Mg3Cs3Br5Cl4 in P-1; r2SCAN; harmonic average of the effective mass of holes over crystal directions 1.367 mₑ; E_mix (ref. CsMgCl3 and CsMgBr3, both R-3m) 4.656 meV per atom
GaAl4In3As8 in Amm2; LDA; harmonic average of the effective mass of holes over crystal directions 0.128 mₑ; E_mix (ref. In3Ga5As8 and In3Al5As8, both Amm2) -0.115 meV per atom
Sn3S2Se4 in R3, ultrathin sheet, 1L; LDA; harmonic average of the effective mass of holes over crystal directions 0.658 mₑ
Hg2CdS3 in Cmc21; r2SCAN; harmonic average of the effective mass of holes over crystal directions 0.161 mₑ; E_mix (ref. CdS and HgS, both P63mc) 2.940 meV per atom
α-SnSe in Pnma, ultrathin sheet, 1L; rev-vdW-DF2; harmonic average of the effective mass of holes over crystal directions 0.125 mₑ
Hf3SSe5 in R3, sheet, 2 layers; optB88-vdW; harmonic average of the effective mass of holes over crystal directions 0.208 mₑ
PbSnSTe in R3m; PBE (remark: doubtful: the gap is so narrow that the bands may be inverted); harmonic average of the effective mass of holes over crystal directions 0.175 mₑ
Zn6Te3S2Se in P-4m2; PBEsol; harmonic average of the effective mass of holes over crystal directions 0.214 mₑ; E_mix (ref. Zn6S5Se and Zn6Te5Se, both P-4m2) 42.99 meV per atom
GaAlZnSe4 in I-4; PBE; harmonic average of the effective mass of holes over crystal directions 0.365 mₑ; E_mix (ref. ZnAl2Se4 and ZnGa2Se4, both I-4) 1.372 meV per atom
GaAl4InN6 in Cm; PBE+D3(BJ) (remark: doubtful); harmonic average of the effective mass of holes over crystal directions 1.289 mₑ
CdCN2 in C2/m; LDA (remark: doubtful); harmonic average of the effective mass of holes over crystal directions 0.783 mₑ
Zr2SrBaO6 in Amm2; PBEsol (remark: doubtful); harmonic average of the effective mass of holes over crystal directions 1.312 mₑ
AlScO3 in R3c; PBE; harmonic average of the effective mass of holes over crystal directions 1.108 mₑ
GaIn3Se4 in Pm, ultrathin sheet, 1L; r2SCAN+D3(BJ) (remark: doubtful); harmonic average of the effective mass of holes over crystal directions 5.891 mₑ
Pb2ZrTiO6 in Amm2; PBE (remark: doubtful); harmonic average of the effective mass of holes over crystal directions 0.599 mₑ; polycrystalline transverse sound velocity 1.731 km s⁻¹; elastic Debye temperature θD 238.1 K
Al4PAs2Sb in R3m; r2SCAN; harmonic average of the effective mass of holes over crystal directions 0.288 mₑ
ZnCdSe2 in P3m1; PBE; harmonic average of the effective mass of holes over crystal directions 0.198 mₑ
In3Al3P4As2 in Cm; LAK; harmonic average of the effective mass of holes over crystal directions 0.355 mₑ
GaInSe2 in P63mc; PBE+D3(BJ); harmonic average of the effective mass of holes over crystal directions 0.137 mₑ; arithmetic mean of the Voigt and Reuss shear moduli 16.25 GPa; Young's modulus (Voigt–Reuss–Hill average) 41.03 GPa; elastic tensor component C11 74.43 GPa; elastic tensor component C12 22.07 GPa
rhombohedral MoS2, ultrathin sheet, 5L; PBEsol; harmonic average of the effective mass of holes over crystal directions 0.689 mₑ
r-BN in R3m, ultrathin sheet, 1L; LDA; harmonic average of the effective mass of holes over crystal directions 0.619 mₑ
Cd3ZnSe4 in I-42m, ultrathin sheet, 2L; LDA; harmonic average of the effective mass of holes over crystal directions 0.527 mₑ
YLuSe2F2 in R-3m; PBEsol; harmonic average of the effective mass of holes over crystal directions 0.407 mₑ
Na3HF2 in C2/m; LDA (remark: doubtful); harmonic average of the effective mass of holes over crystal directions 2.359 mₑ
In2AlSc3N6 in Cm; vdW-DF-cx (remark: doubtful); harmonic average of the effective mass of holes over crystal directions 0.652 mₑ
GaAlCdS4 in C2; WC (remark: doubtful); harmonic average of the effective mass of holes over crystal directions 2.048 mₑ
ZnInAlO4 in Imma; LDA (remark: doubtful); harmonic average of the effective mass of holes over crystal directions 1.294 mₑ
MgGeCS in Pmm2; PBEsol (remark: doubtful); harmonic average of the effective mass of holes over crystal directions 0.771 mₑ
HgCdMgTe3 in C222; r2SCAN; harmonic average of the effective mass of holes over crystal directions 0.226 mₑ; E_mix (ref. MgHg2Te3 and MgCd2Te3, both I-4m2) 1.813 meV per atom
CdI2-type GeI2 in P-3m1, ultrathin sheet, 1L; PBE (remark: doubtful); harmonic average of the effective mass of holes over crystal directions 0.836 mₑ
Hf2N2S in P63/mmc; PBE; harmonic average of the effective mass of holes over crystal directions 0.433 mₑ; arithmetic mean of the Voigt and Reuss shear moduli 73.44 GPa; Young's modulus (Voigt–Reuss–Hill average) 192.7 GPa; elastic tensor component C11 283.2 GPa; elastic tensor component C12 158.3 GPa
AsSbI6 in R3; PBEsol+D3(BJ); harmonic average of the effective mass of holes over crystal directions 0.933 mₑ